crystal, symmetry, case, method, result, measured
CuHg2GaS4, "I-42m, no. 121", neutral copper vacancy, DFT (r2SCAN), change of the net moment by a vacancy 0.00 μB, -
Y8GeSi7, "C2, no. 5", -, DFT (r2SCAN), volume 21.9 Å³ per atom, -
wurtzite BeSe, "P6_3mc, no. 186", -, hybrid DFT (HSE06), calculated least direct gap 4.99 eV, "BeSe (zincblende, F-43m): smallest direct gap = 5.5 eV (direct gap at zone centre)"
NaBi2, "P-42_1m, no. 113", -, r²SCAN+rVV10, calculated band gap 0.00 eV, -
BAs, "P6_3mc, no. 186", -, HSE06+D3, net moment 0.00 μB per atom, -
rock salt MnO, "Fm-3m, no. 225", -, DFT (r2SCAN), net moment 0.00 μB per atom, -
AgSc15O16(SeO3)8, "P1, no. 1", -, DFT (r2SCAN), volume 13.5 Å³ per atom, -
Sn12Ge11TeO48, P-1, -, B3LYP, calculated band gap 1.97 eV, -
NaAg2CuHf2O6, C2/m, -, DFT (r2SCAN), bulk modulus 107 GPa, -
orthorhombic BaCl2, "Pnma, no. 62", -, r²SCAN+rVV10, net moment 0.00 μB per atom, -
BaIr2B2, "I4/mmm, no. 139", -, r²SCAN+rVV10, density 10.30 g/cm³; energy above competing phases 15 meV/atom; cohesive energy 6.58 eV/atom; states at Fermi level 0.23 per eV per atom, -
Ag3NbSe4, "P-43m, no. 215", -, hybrid DFT (HSE06), calculated band gap 2.18 eV, -